Computed values

According to RPBE, F diffusion along the Σ5 (210)[001] symmetric tilt grain boundary in bcc W (remark: the same calculation in r2SCAN missed its lab check) has an energy difference between substitutional F and the most stable state of F there of 0.00 eV and an energy of the F interstitial relative to the lowest-energy F configuration there of 0.30 eV.